First-principles data

r2SCAN0 gives RbCsGe2Br6 in Pm, no. 6 a computed largest spacing between adjacent energy levels near the Fermi level of 4.913 eV and a computed E_LUMO − E_HOMO of 4.913 eV. SevenNet-0 (machine-learned potential) gives a sheet of ReMoS4 in Pm, no. 6 (layer number N = 1) (remark: doubtful: it includes the strain energy of another functional's geometry) an E_f of -0.65 eV atom⁻¹. DFT (PBEsol) predicts that GaIn2AsSb2(010) surface in Imm2, no. 44 (11.4 Å thick) has a workfunction of 4.21 eV. DFT (PBEsol) predicts that an aluminum substitutional in Ga-I (substituted fraction x = 1/32) has a substitutional energy of 0.18 eV. DFT (PBE) predicts that a neutral hydrogen interstitial in L12 Pt3Mn in Pm-3m, no. 221 (manganese-rich, 32 atoms/cell) has a formation energy E_f of 0.46 eV. PBE+D4 predicts that a neutral aluminum-on-antimony antisite defect in AlIn3N3Sb in Pmm2, no. 25 (32-atom host supercell) has a D(E) averaged from about 0.4 eV below to about 0.4 eV above EF of 0.127 states/eV per atom. PBE+D3(BJ) gives Pt3TiSSe7 in Pm, no. 6 a lattice constant a of 6.239 Å, a cell length b of 3.665 Å and a lattice parameter c of 10.59 Å. PET-OMat-S (machine-learned potential) gives Sn2CGe in R3m, no. 160 a K0 of 62 GPa.